Computed values

Compound & Case & experimental value & Method & Electron affinity [eV] \\
\hline
zinc-blende indium(III) antimonide & (110)-oriented surface, 14.1 Å slab & electron affinity 4.59 eV (single crystal, (110) face, photoelectric threshold minus gap) & r2SCAN meta-GGA & 4.07 \\